Computed values

| Compound | Space group | Case | Method | Result |
|---|---|---|---|---|
| BaSrZr2O6 | Amm2 | -1.2% uniaxial strain along [001] | SevenNet-0 (machine-learned potential) | elastic strain energy 1.258 meV per atom; uniaxial normal stress (compression negative) -2.235 GPa |
| ordered BaAl2As0.5P1.5 | P2_1 | -1.5% axial strain in the [100] direction | PET-OMat-S (machine-learned potential) | elastic strain energy 1.129 meV per atom; uniaxial normal stress (compression negative) -0.934 GPa |
| K2GeF6 (potassium hexafluorogermanate) | P-3m1 | -0.5% axial strain in the [0001] direction | DFT (r2SCAN) | elastic strain energy 0.139 meV per atom; uniaxial normal stress (compression negative) -0.259 GPa |
| ordered PbZr0.5Ti0.5O3 | P4mm | -1% (100) biaxial strain | PET-MAD-S 1.6+D3(BJ) (machine-learned potential) | elastic strain energy 1.762 meV per atom; half-trace of the in-plane stress tensor (compression negative) -2.206 GPa |
| MgCd2Hg3Se6 | P3m1 | ε = +3% along [1-100], all other strain components zero | DFT (PBEsol) | elastic strain energy 5.476 meV per atom; uniaxial normal stress (compression negative) 2.189 GPa |
| B1 indium nitride | - | ε = +1.6% along [001], all other strain components zero | DFT (PBEsol) | elastic strain energy 2.945 meV per atom; uniaxial normal stress (compression negative) 4.333 GPa |
| NiTi2S2Se2 | Cm | -3% uniaxial strain along [100] | PET-OMat-S (machine-learned potential) | elastic strain energy 5.585 meV per atom; uniaxial normal stress (compression negative) -3.412 GPa |
| ordered Cd0.5Zn0.5O | P3m1 | under biaxial strain of +1.5% in the (0001) plane, other dimensions fixed | PET-OMat-S+D3(BJ) (machine-learned potential) | elastic strain energy 4.287 meV per atom; half-trace of the in-plane stress tensor (compression negative) 3.107 GPa |